Computed values

formula & space group & system & functional & remark & result \\
\hline
AgCu3 & P4/mmm, #123 & - & DFT-LDA & - & near-Fermi-level density of states (DOS, window half-width ≈ 0.4 eV) 0.281 states/eV per atom \\
CrIr & Cmmm & - & PBEsol+DMFT & - & largest screened d-shell local moment in the paramagnetic phase 0.420 Bohr magnetons; maximum equal-time d-shell moment 2.025 Bohr magnetons; m*/m_band 1.364 \\
InAl5Sb5As & Pm, #6 & - & r2SCAN meta-GGA & - & ρ 4.412 g/cm^3; avg. NN distance rNN 2.616 Å; unit cell dimension a 7.547 Å; b lattice parameter 4.368 Å; c-axis lattice parameter 10.66 Å; conventional unit-cell parameter β 90.08 degrees \\
ordered Ta3W0.5Mo0.5 & I4/mmm, #139 & Vac_Mo^0, 32-atom supercell, elemental reference states & HSE06 hybrid DFT & doubtful: it includes the strain energy of another functional's geometry & formation enthalpy 3.38 eV \\
HfPd14Ag & P4/mmm, #123 & Hf_Pd^0 (site 2 of 5), supercell of 32 atoms & r2SCAN meta-GGA & doubtful & near-Fermi-level density of states (DOS, window half-width ≈ 0.4 eV) 0.871 states/eV per atom \\
ordered Ta1.75Nb0.25C & P3m1, #156 & - & PBEsol+DMFT & - & largest screened d-shell local moment in the paramagnetic phase 0.012 Bohr magnetons; maximum equal-time d-shell moment 1.679 Bohr magnetons \\
V4W5 & I4/mmm, #139 & - & TM & - & near-Fermi-level density of states (DOS, window half-width ≈ 0.4 eV) 0.804 states/eV per atom \\
NbZn15Se16 & I-43m, #217 & - & DFT (PBEsol) & - & unit cell dimension a 11.32 Å \\
Ba2HfNbO6 & Fm-3m, #225 & - & DFT (PBEsol) & - & enthalpy of formation -3.24 eV per atom \\
TiRuRhZn & P4mm, #99 & - & DFT (PBEsol) & - & near-Fermi-level density of states (DOS, window half-width ≈ 0.2 eV) 0.537 states/eV per atom; average vF 3.901 10⁵ m/s; VRH shear modulus G 88.62 GPa; aggregate Young's modulus Y (VRH) 233.8 GPa; elastic constant C11 331.8 GPa; elastic constant C12 163.3 GPa \\
epsilon-In2S3 & - & Br_S, 1/18 substitution & DFT-LDA & doubtful: it includes the strain energy of another functional's geometry & substitutional energy 0.04 eV \\
LaTi2Rh2 & I4/mmm, #139 & Lu_La, 1/5 substitution & vdW-DF2 & doubtful: it includes the strain energy of another functional's geometry & substitutional energy 0.32 eV \\
Ba2AuSb & P4/mmm, #123 & Vac_Au^0, supercell of 32 atoms & HSE06 hybrid DFT & - & near-Fermi-level density of states (DOS, window half-width ≈ 0.4 eV) 0.277 states/eV per atom \\
TiTa2Ru4Al & - & (110) surface slab, approx. thickness 9 Å, Ag instead of the outermost Al & HISS & - & vacuum work function 4.82 eV \\
ScPd5Zn4 (110) & P4/mmm, #123 & 6.7 Å slab & HSE06 hybrid DFT & - & vacuum work function 4.42 eV \\
ordered ZnS0.2Se0.4Te0.4 & Cm, #8 & Te_i^0, 30-atom supercell, elemental reference states & DFT-LDA & doubtful: it includes the strain energy of another functional's geometry & formation enthalpy 2.13 eV \\
MgCdZnTe3 (010) & Imm2, #44 & 4.5 Å slab & HSE06 hybrid DFT & - & calculated band-gap energy 3.00 eV \\
Cu3Si2 & R-3m, #166 & - & DFT-LDA & - & near-Fermi-level density of states (DOS, window half-width ≈ 0.4 eV) 0.280 states/eV per atom \\
PbCd2STe2 & P3m1 & (11-20) surface, 4.7 Å film & HSE06 hybrid DFT & - & ionisation energy 5.75 eV \\
Cr2ZnC (11-20) & R-3m, #166 & 4.2 Å slab & r2SCAN meta-GGA & - & net magnetization 1.58 μB/atom \\
Mg3Sn5O8 & Pm, #6 & - & DD-r2SCANH & - & calculated max. energy gap near EF 1.635 eV; calculated energy separation between the highest filled and lowest empty states 1.635 eV \\
Co7Ag5Cu2 & P3m1, #156 & Ni_Co (site 1 of 7), x_Ni = 14.3% & HSE06 hybrid DFT & - & near-Fermi-level density of states (DOS, window half-width ≈ 0.4 eV) 0.290 states/eV per atom; electron spin polarization in an energy window around EF -20.96 %; total spin magnetic moment of the cell 13.63 Bohr magnetons; largest single-site spin moment (m_max) 2.291 Bohr magnetons \\
Ca2Mn2O2SSe & P1, #1 & Vac_Se^0, supercell of 32 atoms & WC & - & total spin magnetic moment of the cell 0.000 Bohr magnetons; largest single-site spin moment (m_max) 4.459 Bohr magnetons \\
Te & Pm-3m, #221 & I_Te, 1/64 substitution & rMS-RPBEl & doubtful: it includes the strain energy of another functional's geometry & substitutional energy 0.49 eV \\
LaPtSn & P31m, #157 & - & r2SCAN meta-GGA & - & near-Fermi-level density of states (DOS, window half-width ≈ 0.4 eV) 0.359 states/eV per atom \\
Cr2SbTe6 & P-31m, #162 & - & r2SCAN meta-GGA & not the ground state & S-wave velocity of the polycrystalline material 1.375 km/s; elastic Debye temperature θD 150.2 K \\
ordered In0.5Al0.5P0.5Sb0.5 & P21/m, #11 & - & HSE06 hybrid DFT & - & near-Fermi-level density of states (DOS, window half-width ≈ 0.4 eV) 0.236 states/eV per atom \\
Nb2GaC & R-3m, #166 & Cd_Ga, 1/7 substitution & vdW-DF3-opt2 & - & substitutional energy 0.64 eV \\
Cu2ZnSnS4 & I-42m & Re substituting for Sn, 1 in 5 & r2SCAN meta-GGA & - & total spin magnetic moment of the cell 1 Bohr magnetons; largest single-site spin moment (m_max) 0.495 Bohr magnetons \\
MoPt4 & I4/mmm, #139 & - & DFT (PBEsol) & - & enthalpy of formation -0.21 eV per atom \\
Ti5Te4 (101) & I4/m, #87 & 13.8 Å slab & DFT-LDA & - & near-Fermi-level density of states (DOS, window half-width ≈ 0.2 eV) 1.010 states/eV per atom \\
AuAg2GeSe4 & I-4, #82 & Li_Ag (site 2 of 2), 1/8 substitution & DFT (PBEsol) & - & near-Fermi-level density of states (DOS, window half-width ≈ 0.4 eV) 0.474 states/eV per atom \\